MACE-MPA-0 (machine-learned potential) predicts that tetragonal Sr3Ti2SnO9 (P4/mmm, No. 123) (remark: without LO-TO splitting) has a top zone-centre optical mode of 751 1/cm.